DFT results

r2SCAN+rVV10 gives planar-constrained hexagonal h-Al<sub>0.75</sub>Sc<sub>0.25</sub>N with 16.7% of the cations replaced by La (Al<sub>28</sub>Sc<sub>12</sub>La<sub>8</sub>N<sub>48</sub> SQS supercell, one configuration, coherent with wurtzite (0001) at -1% biaxial strain) a volume per cation of 24.76 Å³, a c/a axial ratio of 1.548 and a (σ<sub>xx</sub> + σ<sub>yy</sub>)/2 with z along the plane normal, tensile positive of -14.3 GPa.

r2SCAN+rVV10 predicts that Pca2₁ HfO<sub>2</sub> with Lu on 3.12% and Nb on 3.12% of the cation sites (zero external stress, single Hf<sub>30</sub>LuNbO<sub>64</sub> SQS cell, concerted ferroelectric switching via tetragonal geometry) has a V‡ per cation site of 33.24 Å³ and a calculated bandgap energy (at the transition state) of 3.69 eV.

r2SCAN+rVV10 predicts that layered hexagonal (held flat) AlN with B on 8.33% of the cation sites (clamped to the wurtzite phase's (0001) plane at 0% biaxial strain, one quasi-random Al44B4N48 cell) has a volume per cation of 18.54 Å³, a c/a axial ratio of 1.492 and a (σ<sub>xx</sub> + σ<sub>yy</sub>)/2 with z along the plane normal, tensile positive of -26.2 GPa.

r2SCAN+rVV10 gives ZrO<sub>2</sub> in the antipolar Pbca structure with a cation-site Ge doping level of 6.25% (Zr<sub>30</sub>Ge<sub>2</sub>O<sub>64</sub> SQS supercell, one configuration, matched to the polar phase's (001) plane at +1% biaxial strain, own lowest-energy orientation) a volume per cation of 33.81 Å³ and a (σ<sub>xx</sub> + σ<sub>yy</sub>)/2 with z along the plane normal, tensile positive of 5.7 GPa.

r2SCAN+rVV10 predicts that vacancy-compensated La-doped Pca2₁ Hf<sub>0.5</sub>Zr<sub>0.5</sub>O<sub>2</sub>, La on 6.25% of cation sites and vacancies on 1.56% of O sites ((001) film, +2% biaxial strain, one Hf<sub>15</sub>Zr<sub>15</sub>La<sub>2</sub>O<sub>63</sub> SQS) has a volume per cation of 35.14 Å³, an average anion off-centring along the polar direction, relative to the fluorite sites of 0.252 angstrom and a (σ<sub>xx</sub> + σ<sub>yy</sub>)/2 with z along the plane normal, tensile positive of 7.5 GPa.

r2SCAN+rVV10 predicts that wurtzite GaN with Mg on 33.3% of the cation sites and Nb on 16.7% of the cation sites (stress-free, one quasi-random Ga24Mg16Nb8N48 cell, uniform polarization reversal through the layered hexagonal structure) has a V‡ per cation site of 23.12 Å³, a c/a (TS) of 1.284 and a calculated bandgap energy (at the transition state) of 1.50 eV.

r2SCAN+rVV10 predicts that planar-constrained hexagonal h-Al<sub>0.75</sub>Sc<sub>0.25</sub>N with 8.33% of the cations replaced by Y (Al<sub>32</sub>Sc<sub>12</sub>Y<sub>4</sub>N<sub>48</sub> SQS supercell, one configuration, coherent with wurtzite (0001) at +1% biaxial strain) has a volume per cation of 21.51 Å³, a c/a axial ratio of 1.362 and a (σ<sub>xx</sub> + σ<sub>yy</sub>)/2 with z along the plane normal, tensile positive of -18.5 GPa.

r2SCAN+rVV10 gives Mg-Nb co-doped h-BN-like GaN (4.17% Mg, 2.08% Nb of cation sites), constrained to be planar (zero stress, one Ga<sub>45</sub>Mg<sub>2</sub>NbN<sub>48</sub> special quasirandom structure (SQS)) a volume per cation of 22.33 Å³ and a c/a axial ratio of 1.414.